{"compound": "Au2ZnSiO4", "space_group": "No. 7", "method": "DFT-r2SCAN", "B0 [GPa]": 91}